At the WC level, Zn₂PtY₃ (P3̄m1) shows a D(E) averaged from about 0.4 eV below to about 0.4 eV above EF of 0.629 states/eV per atom.
According to HSE06, a neutral Sc interstitial in Sc6NiGa2 (P-62m) (27-atom cell) (remark: doubtful: a missing or small moment may come from starting with too little spin, or none) has a D(E) averaged from about 0.4 eV below to about 0.4 eV above EF of 0.646 states/eV per atom, a spin polarisation of the electronic states near the Fermi level of -1.20 %, a net spin magnetisation per cell of 1.199 μB and a maximum local spin moment of 0.109 μB.
According to r²SCAN, a neutral missing Ga atom in Ga₂Ag₃Ca (P6/mmm) (simulation box of 36 atoms) has a D(E) averaged from about 0.4 eV below to about 0.4 eV above EF of 0.369 states/eV per atom.
According to PBEsol, a neutral missing Cu atom in GaCuZr (Imm2) (simulation box of 24 atoms) has a D(E) averaged from about 0.4 eV below to about 0.4 eV above EF of 0.683 states/eV per atom.
At the HSE06 level, an Ag dopant on an Au site (site 1 of 2) in BiAu₃Sr₄ (I4/mmm) (1 out of 15) shows a D(E) averaged from about 0.4 eV below to about 0.4 eV above EF of 0.430 states/eV per atom.
According to PBEsol, a Ga dopant on a B site (6-fold site) in Ru₂B₃ (P6₃/mmc) (1 out of 24) has a D(E) averaged from about 0.4 eV below to about 0.4 eV above EF of 0.248 states/eV per atom.
At the vdW-DF-cx level, a neutral Te-on-Se antisite (next to 2 Hf and 1 Ta) in HfTaSe2Te2 (P-1) (24-atom cell) shows a D(E) averaged from about 0.4 eV below to about 0.4 eV above EF of 0.480 states/eV per atom.
At the r²SCAN level, W substituting for Sc (next to 3 As, 2 S and 1 Sb) in Sc6SbAs3S2 (P-1) (1 in 18) shows a D(E) averaged from about 0.4 eV below to about 0.4 eV above EF of 0.327 states/eV per atom.
According to r2SCAN+SOC, SnCuPd₂ (P4/mmm) has a D(E) averaged from about 0.4 eV below to about 0.4 eV above EF of 0.457 states/eV per atom.
According to rVV10, a neutral missing Se atom (site 5 of 5) in Pt₃Zr₂S₅Se₅ (P3m1) (simulation box of 45 atoms) has a D(E) averaged from about 0.4 eV below to about 0.4 eV above EF of 0.254 states/eV per atom.
According to r2SCAN-L, WTaN (P4/nmm) has a D(E) averaged from about 0.4 eV below to about 0.4 eV above EF of 0.236 states/eV per atom.
At the mBEEF level, Al₂Pt₂Co₂NbTi (C222) shows a D(E) averaged from about 0.4 eV below to about 0.4 eV above EF of 0.534 states/eV per atom, a spin polarisation of the electronic states near the Fermi level of 6.78 % and a maximum local spin moment of 1.309 μB.